crystal  space group  method  result
Hf4MnCuP2  Pm  r²SCAN  V$_{zz}$ at the Mn nucleus 4.54 ×10²¹ V/m²; EFG asymmetry parameter η at the Mn site 0.47; absolute value of eQV_zz/h at the manganese nucleus 36.2 MHz; Mn NQR frequency ν$_{NQR}$ (highest line) 10.4 MHz; V$_{zz}$ at the Cu nucleus 3.74 ×10²¹ V/m²; EFG asymmetry parameter η at the Cu site 0.93
ScZr3Fe8  R3m  r²SCAN  V$_{zz}$ at the Sc nucleus 0.08 ×10²¹ V/m²; EFG asymmetry parameter η at the Sc site 0.00; absolute value of eQV_zz/h at the scandium nucleus 0.413 MHz; Sc NQR frequency ν$_{NQR}$ (highest line) 0.088 MHz
tetragonal Pd$_{5}$Cu$_{4}$Ag  P4/mmm  r²SCAN  worst-axis ρ$_{0λ}$ 16.2 ×10⁻¹⁶ Ω m²
tetragonal Sr$_{2}$TcO$_{4}$  I4/mmm  r²SCAN  Néel point 465 K; T$_{MF}$ 1060 K; paramagnetic Curie temperature θ$_{p}$ -995 K; bandwidth of spin-wave excitations 216 meV; fastest spin-wave speed 93 km s⁻¹
orthorhombic Y$_{2}$MgCu  Cmcm  r²SCAN  V$_{zz}$ at the Y nucleus -1.87 ×10²¹ V/m²; EFG asymmetry parameter η at the Y site 0.19; V$_{zz}$ at the Mg nucleus -0.15 ×10²¹ V/m²; EFG asymmetry parameter η at the Mg site 0.15; absolute value of eQV_zz/h at the magnesium nucleus 0.719 MHz; Mg NQR frequency ν$_{NQR}$ (highest line) 0.215 MHz
triclinic C$_{18}$H$_{10}$N$_{4}$O$_{4}$Zn  P$\bar{1}$  r²SCAN+rVV10 shifted to the HSE06 gap  long-wavelength index of refraction 1.86; ε$_{inf}$ 3.47; index of refraction at 589 nm 1.93; long-wavelength refractive-index anisotropy 0.443; birefringence at 589 nm 0.505; V$_{d}$ 17
rhombohedral ZnInPS  R3m  r²SCAN  mean Zn Bader volume 14.8 Å³; mean In Bader volume 20.2 Å³; mean P Bader volume 27.7 Å³; mean S Bader volume 29.1 Å³
trigonal Ba$_{2}$SeICl  P3m1  r²SCAN+rVV10 shifted to the HSE06 gap  index of refraction at 589 nm for light polarized perpendicular to the c-axis 2.04; index of refraction for c-polarized light (589 nm) 2.06